Calculated properties

Within r2SCAN, a pair made of a Te atom occupying a P lattice site and H in an interstitial position (Te_P–Hᵢ) in gallium phosphide (GaP) (charge 0, C3v symmetry) (remark: the cell may be too small) is found to have a H–Ga bond length at the defect (64-site supercell, single k-point) of 1.621 angstrom and a net spin magnetic moment of 0 μB.